First-principles data

monoclinic AlInGa2Sb4 in Pm
functional: MACE-MPA-0 (machine-learned potential)
longitudinal speed of sound in a polycrystal: 3.927 km/s
transverse speed of sound in a polycrystal: 2.134 km/s
elastic Debye temperature: 225.0 K

Al6As2PSb3 in Pmm2
functional: PET-OMat-S (machine-learned potential)
longitudinal speed of sound in a polycrystal: 5.222 km/s
transverse speed of sound in a polycrystal: 2.976 km/s
elastic Debye temperature: 331.7 K

monoclinic Ge3Sn2SiN8 in C2
functional: PET-MAD-S 1.6 (machine-learned potential)
longitudinal speed of sound in a polycrystal: 7.219 km/s
transverse speed of sound in a polycrystal: 3.912 km/s
elastic Debye temperature: 565.8 K

zinc-blende CdTe in F-43m
functional: LDA
longitudinal speed of sound in a polycrystal: 3.318 km/s
transverse speed of sound in a polycrystal: 1.580 km/s
elastic Debye temperature: 164.8 K
measured: longitudinal speed of sound = 3.08 km/s, transverse speed of sound = 1.7 km/s (zincblende, 300 K), Debye temperature = 163 K (sphalerite, 0 K)

Al3InPAs2Sb in Pmm2
functional: MACE-MPA-0 (machine-learned potential)
longitudinal speed of sound in a polycrystal: 5.117 km/s
transverse speed of sound in a polycrystal: 2.689 km/s
elastic Debye temperature: 304.3 K

cubic Sn3PbS4 in Pm-3m
functional: GGA-PBEsol
longitudinal speed of sound in a polycrystal: 4.209 km/s
transverse speed of sound in a polycrystal: 2.329 km/s
elastic Debye temperature: 267.3 K

Sr2ZrSnO6 in Fm-3m
functional: GGA-PBE
longitudinal speed of sound in a polycrystal: 6.835 km/s
transverse speed of sound in a polycrystal: 3.959 km/s
elastic Debye temperature: 538.6 K

cubic HfZr3N4 in Pm-3m
functional: GGA-PBEsol
longitudinal speed of sound in a polycrystal: 7.380 km/s
transverse speed of sound in a polycrystal: 4.234 km/s
elastic Debye temperature: 617.1 K

zinc-blende CdSe in F-43m
functional: GGA-PBE
longitudinal speed of sound in a polycrystal: 3.464 km/s
transverse speed of sound in a polycrystal: 1.625 km/s
elastic Debye temperature: 175.3 K
measured: CdSe (P63mc): longitudinal speed of sound = 3.57 km/s (single crystal, low temperature, resonant Brillouin scattering), transverse speed of sound = 1.59 km/s, Debye temperature = 181 K

monoclinic Zn6Se3TeS2 in P2
functional: GGA-PBEsol
longitudinal speed of sound in a polycrystal: 4.577 km/s
transverse speed of sound in a polycrystal: 2.476 km/s
elastic Debye temperature: 303.2 K

triclinic In2AlGa3N6 in P1
functional: SevenNet-0 (machine-learned potential)
longitudinal speed of sound in a polycrystal: 6.693 km/s
transverse speed of sound in a polycrystal: 3.617 km/s
elastic Debye temperature: 514.1 K

CdO in Fm-3m
functional: PBE+D3(BJ)
longitudinal speed of sound in a polycrystal: 4.965 km/s
transverse speed of sound in a polycrystal: 2.438 km/s
elastic Debye temperature: 343.3 K
measured: Debye temperature = 415 K (cubic)

Ge-I
functional: Tersoff (force field)
longitudinal speed of sound in a polycrystal: 5.359 km/s
transverse speed of sound in a polycrystal: 3.296 km/s
elastic Debye temperature: 382.9 K
measured: longitudinal speed of sound = 5.295 km/s (cubic, 0 K), transverse speed of sound = 3.18 km/s (298 K, quasi-isotropic), Debye temperature = 366 K (cubic, 300 K)

monoclinic Sc4O3SeS2 in C2
functional: GGA-PBE
longitudinal speed of sound in a polycrystal: 6.679 km/s
transverse speed of sound in a polycrystal: 3.387 km/s
elastic Debye temperature: 443.6 K

BaPbAlTaO6 in F-43m
functional: GGA-PBEsol
longitudinal speed of sound in a polycrystal: 6.024 km/s
transverse speed of sound in a polycrystal: 3.409 km/s
elastic Debye temperature: 488.7 K

Ga7As3PSb3 in P1
functional: PET-OMAD-S (machine-learned potential)
longitudinal speed of sound in a polycrystal: 4.420 km/s
transverse speed of sound in a polycrystal: 2.544 km/s
elastic Debye temperature: 289.4 K